First-principles data

Crystal & Symmetry & System & Theory & Result \\
\hline
WRu2In & Fm-3m & on the lattice of WRu2Al & PBE & D(E) averaged from about 0.2 eV below to about 0.2 eV above E$_{F}$ 1.096 states/eV per atom; Fermi velocity averaged over the Fermi surface 2.324 10⁵ m/s \\
YPd2In & Fm-3m & - & PBEsol & D(E) averaged from about 0.2 eV below to about 0.2 eV above E$_{F}$ 0.504 states/eV per atom; Fermi velocity averaged over the Fermi surface 6.673 10⁵ m/s; isotropic shear modulus μ (Hill approximation) 34.46 GPa; Hill Young's modulus E$_{H}$ 94.29 GPa; C11 150.8 GPa; C12 103.3 GPa \\
3R-CaSi2 & R-3m & - & PBE & D(E) averaged from about 0.2 eV below to about 0.2 eV above E$_{F}$ 0.228 states/eV per atom; Fermi velocity averaged over the Fermi surface 4.037 10⁵ m/s \\
OsO$_{2}$ (osmium dioxide) & P4$_{2}$/mnm & +2% (001) biaxial strain & r2SCAN & D(E) averaged from about 0.2 eV below to about 0.2 eV above E$_{F}$ 0.445 states/eV per atom; orientationally averaged unscreened plasma frequency 3.314 eV; intraband plasma frequency ω$_{p}$ (E ∥ ab) 3.393 eV; bare c-axis plasma frequency ω$_{p}$,c 3.149 eV; ⟨ρλ⟩ (orientational average) 16.68 10⁻¹⁶ Ω m²; basal-plane ρλ 15.90 10⁻¹⁶ Ω m² \\
RuAgCu$_{2}$ intermetallic & P3m1 & - & PBE & D(E) averaged from about 0.2 eV below to about 0.2 eV above E$_{F}$ 0.852 states/eV per atom; Fermi velocity averaged over the Fermi surface 4.082 10⁵ m/s \\
CuAl$_{2}$ (copper dialuminide) & Cmcm & - & PBE & D(E) averaged from about 0.2 eV below to about 0.2 eV above E$_{F}$ 0.344 states/eV per atom \\
Cr3Si-type AuV$_{3}$ & - & - & PBE & D(E) averaged from about 0.2 eV below to about 0.2 eV above E$_{F}$ 1.752 states/eV per atom \\
tantalum molybdenum nitride (Ta$_{2}$MoN$_{3}$) & P$\bar{6}$m2 & lattice fixed to that of W$_{2}$MoN$_{3}$ & r2SCAN & D(E) averaged from about 0.2 eV below to about 0.2 eV above E$_{F}$ 0.345 states/eV per atom \\